DFT results

ordered GaTeBr$_{0.5}$Cl$_{0.5}$ [Cm, no. 8] by r2SCAN+rVV10 shifted to the HSE06 gap -> n$_∞$ 2.36, ε$_{inf}$ 5.57, n(589 nm) 2.55, Δn(λ → ∞) 0.245, birefringence at a wavelength of 589 nm 0.423, E$_{onset}$ (direct absorption, α = 1/μm) 2.46 eV
Sc2Te3 [Fdd2] by r2SCAN+rVV10 shifted to the HSE06 gap -> n$_∞$ 3.45, ε$_{inf}$ 11.9, n(589 nm) 3.61, Δn(λ → ∞) 0.544, birefringence at a wavelength of 589 nm 0.769, E$_{onset}$ (direct absorption, α = 1/μm) 0.99 eV
At1 Ba1 Mn1 O2 [Cmcm, no. 63] by r2SCAN+U+rVV10 shifted to the HSE06 gap -> n$_∞$ 2.04, ε$_{inf}$ 4.17, n(589 nm) 2.11, Δn(λ → ∞) 0.114, birefringence at a wavelength of 589 nm 0.126, constringence 20
N1 Na5 O4 Os1 [Cmcm, no. 63] by r2SCAN shifted to the HSE06 gap -> n$_∞$ 1.84, ε$_{inf}$ 3.38, n(589 nm) 1.90, Δn(λ → ∞) 0.113, birefringence at a wavelength of 589 nm 0.112, E$_{onset}$ (direct absorption, α = 1/μm) 2.75 eV
Ba4SnP4 [P42/nmc] by r2SCAN+rVV10 shifted to the HSE06 gap -> n$_∞$ 2.82, ε$_{inf}$ 7.95, n(589 nm) 3.21, Δn(λ → ∞) 0.025, birefringence at a wavelength of 589 nm 0.005, E$_{onset}$ (direct absorption, α = 1/μm) 1.43 eV
Cs4Mg3CdF12 [R-3m] by r2SCAN shifted to the HSE06 gap -> n$_∞$ 1.50, ε$_{inf}$ 2.25, n(589 nm) 1.51, Δn(λ → ∞) 0.003, birefringence at a wavelength of 589 nm 0.003, constringence 93
Cu2 Mo1 O4 [Fddd, no. 70] by r2SCAN shifted to the HSE06 gap -> n$_∞$ 2.42, ε$_{inf}$ 5.86, n(589 nm) 2.84, Δn(λ → ∞) 0.155, birefringence at a wavelength of 589 nm 0.342, E$_{onset}$ (direct absorption, α = 1/μm) 2.23 eV
Ga1 Se6 Y3 [Cmc2$_1$, no. 36] by r2SCAN+rVV10 shifted to the HSE06 gap -> n$_∞$ 2.62, ε$_{inf}$ 6.84, n(589 nm) 2.83, Δn(λ → ∞) 0.057, birefringence at a wavelength of 589 nm 0.070, E$_{onset}$ (direct absorption, α = 1/μm) 2.65 eV
Bi1 S6 Tl3 Y2 [C2/m, no. 12] by r2SCAN shifted to the HSE06 gap + spin-orbit coupling -> n$_∞$ 2.95, ε$_{inf}$ 8.71, n(589 nm) 3.70, Δn(λ → ∞) 0.079, birefringence at a wavelength of 589 nm 0.210, E$_{onset}$ (direct absorption, α = 1/μm) 2.00 eV
Cr8 Mn3 Ni1 S16 [R3m, no. 160] by r2SCAN shifted to the HSE06 gap -> n$_∞$ 2.87, ε$_{inf}$ 8.26, n(589 nm) 3.13, Δn(λ → ∞) 0.055, birefringence at a wavelength of 589 nm 0.463, E$_{onset}$ (direct absorption, α = 1/μm) 1.73 eV
N6 Ta3 Y1 [P2$_1$/m, no. 11] by r2SCAN shifted to the HSE06 gap -> n$_∞$ 3.23, ε$_{inf}$ 10.5, n(589 nm) 3.70, Δn(λ → ∞) 0.220, birefringence at a wavelength of 589 nm 0.480, E$_{onset}$ (direct absorption, α = 1/μm) 1.56 eV
olivine-type LiFeAsO$_4$ by r2SCAN+U shifted to the HSE06 gap -> n$_∞$ 1.82, ε$_{inf}$ 3.30, n(589 nm) 1.85, Δn(λ → ∞) 0.054, birefringence at a wavelength of 589 nm 0.054, constringence 36